Task: estimate the HSE result for the point defect Co_Ta in tantalum(V) nitride (Ta3N5) (Cmcm) (on the 4c site with 6 N neighbours at a mean 2.08 Å) (remark: this charge state isn't settled).
Answer: dNN(Co–N) at q = +4 1.89 Å, distance of the Co atom from the lattice site, charge +4 0.90 Å, dNN(Co–N) at q = +3 1.97 Å, distance of the Co atom from the lattice site, charge +3 0.44 Å, dNN(Co–N) at q = -3 2.02 Å and distance of the Co atom from the lattice site, charge -3 0.11 Å